First-principles data

formula & space group & theory & remark & K$_0$ [GPa] \\
\hline
ordered Mg$_{0.75}$Zn$_{0.25}$Se$_{0.75}$Te$_{0.25}$ & Cm, no. 8 & DFT-PBEsol & - & 47 \\
BaMg$_2$H$_6$ & P4/mmm, no. 123 & DFT-PBEsol & - & 41 \\
Zr$_6$PtPd & Pm$\bar{3}$, no. 200 & EAM (force field) & - & 111 \\
Pd5Pb & C2/m & PET-MAD-S 1.6 (machine-learned potential) & - & 141 \\
Li$_3$Au$_3$H$_4$F$_2$ & Cm, no. 8 & SevenNet-l3i5+D3(BJ) (machine-learned potential) & - & 38 \\
ordered Mg$_{0.5}$Zn$_{0.5}$RbF$_3$ & Fm$\bar{3}$m, no. 225 & PET-MAD-S 1.6 (machine-learned potential) & - & 76 \\
TiAgAl$_6$ & P4/mmm, no. 123 & PET-OMAD-S (machine-learned potential) & doubtful: the cell is unstable against strain in DFT & 93 \\
CaCuP & P6$_3$/mmc, no. 194 & DFT-PBEsol & - & 81 \\
CGe$_2$Si$_2$ & R3m, no. 160 & PET-OMAD-S (machine-learned potential) & - & 99 \\
Ag$_2$Ni$_3$As & R$\bar{3}$m, no. 166 & MACE-MPA-0 (machine-learned potential) & - & 120 \\
KLi$_2$SbS$_4$ & I$\bar{4}$2m, no. 121 & PET-OMat-S (machine-learned potential) & - & 24 \\
Mn$_2$FeSi & P4/mmm, no. 123 & DFT-PBEsol & - & 257 \\
CaCu$_2$Zn$_3$ & P6/mmm, no. 191 & PET-OMAD-S (machine-learned potential) & - & 85 \\
Mo$_3$Pt$_2$Cu$_3$ & P$\bar{4}$m2, no. 115 & DFT-PBEsol & - & 243 \\
ZrNbVN3 & P6322 & MACE-MPA-0 (machine-learned potential) & - & 276 \\
Ta$_2$W$_2$CN$_3$ & P3m1, no. 156 & MACE-MPA-0 (machine-learned potential) & - & 350 \\
LaPdGa$_2$Si & Imm2, no. 44 & DFT-HSE06 & - & 101 \\
Ti$_2$CO & R3m, no. 160 & DFT-PBEsol & - & 241 \\
MgCoO2 & P4/mmm & rigid-ion Morse (force field) & not the ground state & 164 \\
LaAu2Al & R-3m & PET-OMat-S (machine-learned potential) & doubtful: it relaxed to a cell whose proportions differ from the given one's by over 8% & 82 \\
LaAu5 & P6/mmm & PET-OMat-S (machine-learned potential) & - & 105 \\
Pd$_5$In$_2$Cu & I4/mmm, no. 139 & DFT-PBEsol & - & 168 \\
Ni$_4$InSb & C2/m, no. 12 & DFT-PBEsol & - & 160 \\
HfZrPd$_3$Ag & Imm2, no. 44 & SevenNet-0 (machine-learned potential) & - & 146 \\
In$_7$P$_5$Sb$_2$ & R3m, no. 160 & DFT-PBEsol & - & 57 \\
W$_2$MoGeC$_4$ & P3m1, no. 156 & DFT-HSE06 & - & 238 \\
ordered BaSn$_{0.5}$Ge$_{0.5}$ & Amm2, no. 38 & DFT-HSE06 & - & 31 \\
Hf$_2$SnSSe$_5$ & P3m1, no. 156 & PET-OMAD-S+D3(BJ) (machine-learned potential) & - & 44 \\
Sr$_2$CoIrIn$_4$ & Amm2, no. 38 & PET-OMat-S (machine-learned potential) & - & 47 \\
Cu$_8$Ga & I4/mmm, no. 139 & PET-OMat-S (machine-learned potential) & - & 134 \\
ZnCd$_2$ & Fm$\bar{3}$m, no. 225 & PET-OMat-S (machine-learned potential) & - & 44 \\
In4Al3P6As & R3m & PET-OMAD-S (machine-learned potential) & - & 70 \\